Simulation summary

r²SCAN run on Cu [Fm3̄m], substitutional Pd dopant paired with a lattice vacancy (PdCu–VCu), in the lowest form on its migration path (remark: a rival form or path lies close; the same calculation in PBEsol missed its lab check) finished: defect relaxation volume = -0.1 Å³
r²SCAN run on cubic diamond (C), substitutional As dopant paired with a lattice vacancy (AsC–VC), in the lowest form on its migration path (remark: depends on the cell's size; a rival form or path lies close; this method missed its lab check) finished: relaxation volume in charge state -1 with the Fermi level at the valence band maximum = 5.1 Å³, defect relaxation volume in charge state -1 at EF = E_CBM = 4.3 Å³
DD-r2SCAN run on 4H-SiC [P63mc], W on Si's site, in its lowest form at each charge (remark: not checked against measurements) finished: relaxation volume in charge state +1 with the Fermi level at the valence band maximum = 6.5 Å³, defect relaxation volume in charge state +1 at EF = E_CBM = 6.9 Å³, dΔE_f/dε for (001) in-plane biaxial strain (positive in tension), q = +1, εF = 0 at the VBM = -247 meV/%, strain derivative of the defect formation energy for uniaxial stress along [100] (tensile strain positive), charge state +1, EF at the VBM, minimum over defect orientations = -107 meV/%, formation energy change per unit tensile strain under [100] uniaxial stress, highest value over orientations, q = +1, EF at the valence band maximum = -81 meV/%
HSE run on 2H-AlN, Au incorporated on the Al sublattice (AuAl), in its lowest form at each charge (remark: not checked against measurements) finished: relaxation volume in charge state -2 with the Fermi level at the valence band maximum = 11.7 Å³, defect relaxation volume in charge state -2 at EF = E_CBM = -2.3 Å³, dΔE_f/dε for (001) in-plane biaxial strain (positive in tension), q = -2, εF = 0 at the VBM = -410 meV/%, rate of change of formation energy with axial tensile strain, stress applied along [100] only, charge -2, electron chemical potential at the valence band maximum = -146 meV/%
RPBE run on bcc Nb, substitutional Cu dopant (CuNb) (remark: the same calculation in PBEsol missed its lab check) finished: defect relaxation volume = -5.3 Å³, slope of the defect formation energy versus biaxial strain in the (110) plane (tensile positive) = 28 meV/%, dE_f/dε (uniaxial stress ∥ [100], tensile ε > 0) = 16 meV/%
r²SCAN run on sinoite (Si₂N₂O), Ni incorporated on the Si sublattice (NiSi), in its lowest form at each charge (remark: the spin is unsure; not checked against measurements) finished: relaxation volume of the defect with charge 0 = 6.3 Å³
r²SCAN run on β-Si₃N₄ [P6₃/m], O incorporated on the N sublattice paired with P incorporated on the Si sublattice (ON–PSi), in its lowest form at each charge (remark: not checked against measurements) finished: relaxation volume of the defect with charge 0 = 0.2 Å³, biaxial strain coefficient of the formation energy, (001) plane, tensile strain positive, charge state q = 0 = -112 meV/%, lowest slope of formation energy vs. tensile strain among defect orientations, uniaxial stress along [100], charge 0 = -66 meV/%, rate of change of the formation energy with uniaxial-stress tensile strain along [100], q = 0, highest value over orientations = 15 meV/%
HSE run on InGaZnO4 [P2/m], interstitial H next to interstitial O, with its cations ordered, in its lowest form at each charge (remark: not checked against measurements) finished: relaxation volume in charge state +1 with the Fermi level at the valence band maximum = 15.9 Å³, defect relaxation volume in charge state +1 at EF = E_CBM = 19.6 Å³, dΔE_f/dε for (001) in-plane biaxial strain (positive in tension), q = +1, εF = 0 at the VBM = 4 meV/%, rate of change of formation energy with axial tensile strain, stress applied along [100] only, charge +1, electron chemical potential at the valence band maximum = -38 meV/%
GGA-PBEsol run on cubic GaP, Si interstitial (Siᵢ), in the lowest form on its migration path (remark: a rival form or path lies close; not checked against measurements) finished: relaxation volume of the defect with charge 0 = 22.4 Å³
GGA-PBEsol run on hcp Ru [P63/mmc], Sc on Ru's site (remark: this method missed its lab check) finished: defect relaxation volume = 4.5 Å³, slope of the defect formation energy versus biaxial strain in the (001) plane (tensile positive) = -96 meV/%, dE_f/dε (uniaxial stress ∥ [100], tensile ε > 0) = -36 meV/%
DD-r2SCAN run on monoclinic ZrO₂ [P2₁/c], Mg incorporated on the Zr sublattice paired with an O monovacancy (MgZr–VO), in its lowest form at each charge (remark: not checked against measurements) finished: relaxation volume of the defect with charge 0 = -1.0 Å³, biaxial strain coefficient of the formation energy, (001) plane, tensile strain positive, charge state q = 0 = 62 meV/%, strain coefficient of the formation energy for uniaxial stress along [100], tension positive, charge state q = 0 = -24 meV/%
DD-r2SCAN run on A-La₂O₃, Zn incorporated on the La sublattice paired with a La monovacancy (ZnLa–VLa), in the lowest form on its migration path (remark: the pair may not be bound; a rival form or path lies close; not checked against measurements) finished: relaxation volume in charge state -4 with the Fermi level at the valence band maximum = 3.0 Å³, defect relaxation volume in charge state -4 at EF = E_CBM = 1.1 Å³
r²SCAN run on CoSi₂ [Fm3̄m], Ga incorporated on the Co sublattice (GaCo) finished: ΔV_rel, 192-site supercell = 9.7 Å³, d_min(defect–Si) = 2.48 angstrom, net atomic charge of the Ga defect atom from Bader analysis = -0.47 e
RPBE run on θ-TaN, Si incorporated on the Ta sublattice (SiTa) (remark: a doubtful electronic state; not checked against measurements) finished: defect relaxation volume = -1.3 Å³, slope of the defect formation energy versus biaxial strain in the (001) plane (tensile positive) = 128 meV/%, dE_f/dε (uniaxial stress ∥ [100], tensile ε > 0) = 45 meV/%
r²SCAN run on Al8Mo3 [C2/m], interstitial Mo, having pushed one Al off its site, cell with β = 101° finished: ΔV_rel, 220-site supercell = 25.8 Å³, d_min(defect–Mo) = 2.59 angstrom
GGA-PBEsol run on Rh [Fm3̄m], substitutional S dopant (SRh) (remark: this method missed its lab check) finished: defect relaxation volume = 1.4 Å³, slope of the defect formation energy versus biaxial strain in the (111) plane (tensile positive) = -39 meV/%, rate of change of the formation energy with uniaxial-stress tensile strain along [100], lowest value over orientations = -28 meV/%, dE_f/dε for uniaxial stress ∥ [100] (ε > 0 in tension, max. over orientations) = -1 meV/%
DD-r2SCAN run on theta-Al2O3 [C2/m], vacancy of Al next to interstitial H, in its lowest form at each charge (remark: not checked against measurements) finished: relaxation volume in charge state -2 with the Fermi level at the valence band maximum = -2.0 Å³, defect relaxation volume in charge state -2 at EF = E_CBM = -16.5 Å³, dΔE_f/dε for (001) in-plane biaxial strain (positive in tension), q = -2, εF = 0 at the VBM = 234 meV/%, rate of change of formation energy with axial tensile strain, stress applied along [100] only, charge -2, electron chemical potential at the valence band maximum = -35 meV/%
GGA-PBEsol run on CsCl-type NiAl, Li incorporated on the Ni sublattice (LiNi) (remark: not checked against measurements) finished: defect relaxation volume = 2.5 Å³, slope of the defect formation energy versus biaxial strain in the (001) plane (tensile positive) = -19 meV/%, dE_f/dε (uniaxial stress ∥ [100], tensile ε > 0) = -6 meV/%
DD-r2SCAN run on rutile GeO₂, Cu incorporated on the Ge sublattice (CuGe), in its lowest form at each charge (remark: not checked against measurements) finished: relaxation volume in charge state -1 with the Fermi level at the valence band maximum = 2.1 Å³, defect relaxation volume in charge state -1 at EF = E_CBM = -6.3 Å³
r²SCAN run on NiSi₂ [Fm3̄m], Ge incorporated on the Ni sublattice (GeNi) (remark: the real crystal may never be dilute in its defects) finished: ΔV_rel, 192-site supercell = 16.5 Å³, d_min(defect–Si) = 2.50 angstrom, net atomic charge of the Ge defect atom from Bader analysis = -0.30 e
HSEsol run on diamond cubic Si [Fd-3m], B on Si's site next to interstitial Ni, in its lowest form at each charge finished: relaxation volume in charge state -1 with the Fermi level at the valence band maximum = -15.1 Å³, defect relaxation volume in charge state -1 at EF = E_CBM = -12.3 Å³, dΔE_f/dε for (001) in-plane biaxial strain (positive in tension), q = -1, εF = 0 at the VBM = 117 meV/%, strain derivative of the defect formation energy for uniaxial stress along [110] (tensile strain positive), charge state -1, EF at the VBM, minimum over defect orientations = 52 meV/%, formation energy change per unit tensile strain under [110] uniaxial stress, highest value over orientations, q = -1, EF at the valence band maximum = 57 meV/%
r²SCAN run on zinc-blende ZnSe, H interstitial (Hᵢ), in its lowest form at each charge (remark: not checked against measurements) finished: relaxation volume in charge state +1 with the Fermi level at the valence band maximum = 15.3 Å³, defect relaxation volume in charge state +1 at EF = E_CBM = 25.8 Å³, dΔE_f/dε for (001) in-plane biaxial strain (positive in tension), q = +1, εF = 0 at the VBM = -52 meV/%, strain derivative of the defect formation energy for uniaxial stress along [110] (tensile strain positive), charge state +1, EF at the VBM, minimum over defect orientations = -34 meV/%, formation energy change per unit tensile strain under [110] uniaxial stress, highest value over orientations, q = +1, EF at the valence band maximum = -19 meV/%
HSE run on anatase TiO₂, Mn incorporated on the Ti sublattice (MnTi), in its lowest form at each charge (remark: not checked against measurements) finished: relaxation volume in charge state -2 with the Fermi level at the valence band maximum = 7.7 Å³, defect relaxation volume in charge state -2 at EF = E_CBM = 8.1 Å³
r²SCAN run on diamond-cubic Ge, O interstitial paired with the O interstitial (Oᵢ–Oᵢ), in its lowest form at each charge finished: relaxation volume of the defect with charge 0 = 22.1 Å³, (dE_f/dε_∥)_min over orientations, (001) biaxial strain, tension positive, q = 0 = -131 meV/%, (dE_f/dε_∥)_max over orientations, (001) biaxial strain, tension positive, q = 0 = -128 meV/%, lowest slope of formation energy vs. tensile strain among defect orientations, uniaxial stress along [110], charge 0 = -113 meV/%, rate of change of the formation energy with uniaxial-stress tensile strain along [110], q = 0, highest value over orientations = -16 meV/%
DD-r2SCAN run on wurtzite GaN, F incorporated on the N sublattice paired with Li incorporated on the Ga sublattice (FN–LiGa), in its lowest form at each charge (remark: not checked against measurements) finished: relaxation volume in charge state +1 with the Fermi level at the valence band maximum = 5.6 Å³, defect relaxation volume in charge state +1 at EF = E_CBM = 11.7 Å³, dΔE_f/dε for (001) in-plane biaxial strain (positive in tension), q = +1, εF = 0 at the VBM = -176 meV/%, strain derivative of the defect formation energy for uniaxial stress along [100] (tensile strain positive), charge state +1, EF at the VBM, minimum over defect orientations = -66 meV/%, formation energy change per unit tensile strain under [100] uniaxial stress, highest value over orientations, q = +1, EF at the valence band maximum = -56 meV/%
DD-r2SCAN run on monoclinic gallium oxide, Tc replacing Ga, ground-state structure at each charge state q (remark: not checked against measurements) finished: relaxation volume of the defect with charge 0 = 5.0 Å³
r²SCAN run on RhSi [P2₁3], Rh monovacancy (VRh) finished: ΔV_rel, 128-site supercell = -3.2 Å³
DD-r2SCAN run on cubic BAs [F4̄3m], As on the B site paired with the H interstitial (As_B–Hᵢ), in its lowest form at each charge (remark: not checked against measurements) finished: relaxation volume in charge state +1 with the Fermi level at the valence band maximum = 20.7 Å³, defect relaxation volume in charge state +1 at EF = E_CBM = 19.6 Å³, dΔE_f/dε for (001) in-plane biaxial strain (positive in tension), q = +1, εF = 0 at the VBM = -288 meV/%, strain derivative of the defect formation energy for uniaxial stress along [110] (tensile strain positive), charge state +1, EF at the VBM, minimum over defect orientations = -158 meV/%, formation energy change per unit tensile strain under [110] uniaxial stress, highest value over orientations, q = +1, EF at the valence band maximum = -125 meV/%
DD-r2SCAN run on wurtzite ZnO, Ni incorporated on the Zn sublattice (NiZn), in its lowest form at each charge (remark: not checked against measurements) finished: relaxation volume of the defect with charge 0 = 0.0 Å³, biaxial strain coefficient of the formation energy, (001) plane, tensile strain positive, charge state q = 0 = -18 meV/%, lowest slope of formation energy vs. tensile strain among defect orientations, uniaxial stress along [100], charge 0 = -10 meV/%, rate of change of the formation energy with uniaxial-stress tensile strain along [100], q = 0, highest value over orientations = 6 meV/%
DD-r2SCAN run on monoclinic HfO₂ [P2₁/c], Mg incorporated on the Hf sublattice paired with the Cu interstitial (Mg_Hf–Cuᵢ), in its lowest form at each charge (remark: not checked against measurements) finished: relaxation volume in charge state -1 with the Fermi level at the valence band maximum = 6.1 Å³, defect relaxation volume in charge state -1 at EF = E_CBM = 4.9 Å³, dΔE_f/dε for (001) in-plane biaxial strain (positive in tension), q = -1, εF = 0 at the VBM = -66 meV/%, rate of change of formation energy with axial tensile strain, stress applied along [100] only, charge -1, electron chemical potential at the valence band maximum = -80 meV/%
r²SCAN run on bcc Ta, substitutional Sb dopant (SbTa) (remark: the same calculation in PBEsol missed its lab check) finished: defect relaxation volume = 2.7 Å³, slope of the defect formation energy versus biaxial strain in the (110) plane (tensile positive) = -32 meV/%, dE_f/dε (uniaxial stress ∥ [100], tensile ε > 0) = -8 meV/%
r²SCAN run on Al3V [I4/mmm], interstitial Al, D022 structure (remark: a host atom left its site as it relaxed) finished: ΔV_rel, 256-site supercell = 25.1 Å³, d_min(defect–Al) = 2.24 angstrom